DFT results

cubic ZnSe, +3% biaxial strain in the (001) plane by Stillinger-Weber (force field) → E_strain 12.27 meV atom⁻¹, average in-plane stress (tensile positive) 2.929 GPa
Co6ZrGe6 [P6/mmm], +3% biaxial strain in the (0001) plane by PET-MAD-S 1.6 (machine-learned potential) → E_strain 22.12 meV atom⁻¹, average in-plane stress (tensile positive) 8.635 GPa
zinc blende HgTe, +0.8% uniaxial strain along [110] by LDA → E_strain 0.263 meV atom⁻¹, uniaxial stress (tension positive) 0.309 GPa
ZnPtSr [Ima2], -1.6% biaxial strain in the (001) plane by SevenNet-l3i5 (machine-learned potential) → E_strain 3.256 meV atom⁻¹, average in-plane stress (tensile positive) -1.430 GPa
SnBaO3 [Imma], -0.8% uniaxial strain along [001] by rigid-ion Morse (force field) (remark: doubtful) → E_strain 0.664 meV atom⁻¹, uniaxial stress (tension positive) -1.905 GPa
Mg3FeSi2O8 [Pmc21], +1.5% uniaxial strain along [010] by SevenNet-0 (machine-learned potential) → E_strain 1.628 meV atom⁻¹, uniaxial stress (tension positive) 3.207 GPa
GeSe, two-dimensional (2D) nanosheet, +0.5% biaxial strain in its plane by PBE → E_strain 0.165 meV atom⁻¹, average in-plane stress (tensile positive) 0.203 N/m
Hf3PbSr2O9 [P4/mmm], +1.2% shear strain between [100] and [001] by MACE-MPA-0 (machine-learned potential) → E_strain 0.496 meV atom⁻¹, shear component of the stress tensor 0.933 GPa
monoclinic In2Ge2O7, +1.2% uniaxial strain along [001] by MACE-MPA-0+D3(BJ) (machine-learned potential) → E_strain 0.763 meV atom⁻¹, uniaxial stress (tension positive) 1.554 GPa
SnPbSSe [Pmm2], -1.5% biaxial strain in the (001) plane by r2SCAN → E_strain 3.878 meV atom⁻¹, average in-plane stress (tensile positive) -1.499 GPa
Ti3HfSi4 [Pm], +3% uniaxial strain along [010], other dimensions held by PET-OMat-S (machine-learned potential) → E_strain 10.35 meV atom⁻¹, uniaxial stress (tension positive) 6.874 GPa
ZrCdY2O6 [P21/c], -1.5% uniaxial strain along [100] by PBE → E_strain 0.451 meV atom⁻¹, uniaxial stress (tension positive) -0.529 GPa
WSSe, sheet, +1% biaxial strain in its plane by PBEsol → E_strain 2.923 meV atom⁻¹, average in-plane stress (tensile positive) 1.623 N/m
Ge3Si3N8 [R3], +1.5% shear strain between [0001] and [11-20] by PBEsol → E_strain 0.772 meV atom⁻¹, shear component of the stress tensor 1.584 GPa
HfSi5C4Ge2 [Pmm2], +1.6% biaxial strain in the (100) plane, other dimensions held by PBE (remark: doubtful) → E_strain 7.367 meV atom⁻¹
ZnHgTe2 [P-4m2], +1.5% biaxial strain in the (110) plane by PET-OMat-S (machine-learned potential) → E_strain 2.083 meV atom⁻¹, average in-plane stress (tensile positive) 0.659 GPa
Sr2TiSnO6 [Fm-3m], +1% biaxial strain in the (110) plane by PET-MAD-S 1.6+D3(BJ) (machine-learned potential) → E_strain 2.729 meV atom⁻¹, average in-plane stress (tensile positive) 3.400 GPa
Mg2CdZnSe4 [P4/mmm], -2.25% biaxial strain in the (110) plane, other dimensions held by SevenNet-0 (machine-learned potential) → E_strain 11.06 meV atom⁻¹, average in-plane stress (tensile positive) -3.827 GPa
HfTiC2 [Pmmn], +2.25% biaxial strain in the (010) plane by PBE (remark: doubtful) → E_strain 17.81 meV atom⁻¹
TaScCl8 [P2], +2% biaxial strain in the (001) plane by PBE+D3(BJ) → E_strain 2.144 meV atom⁻¹, average in-plane stress (tensile positive) 0.603 GPa
ZnCdSSe [P3m1], +1.2% biaxial strain in the (0001) plane by SevenNet-0 (machine-learned potential) → E_strain 2.026 meV atom⁻¹, average in-plane stress (tensile positive) 1.070 GPa
Ag2Na3 [P4/mmm], +1.5% shear strain between [100] and [001] by PET-OMAD-S (machine-learned potential) → E_strain 0.197 meV atom⁻¹, shear component of the stress tensor 0.176 GPa
Pb2SnTiO6 [R3m], +2% biaxial strain in the (0001) plane by PET-OMAD-S (machine-learned potential) → E_strain 9.135 meV atom⁻¹, average in-plane stress (tensile positive) 5.474 GPa
MoW2NbSi8 [Cmmm], -1.5% biaxial strain in the (100) plane by r2SCAN → E_strain 11.43 meV atom⁻¹, average in-plane stress (tensile positive) -9.180 GPa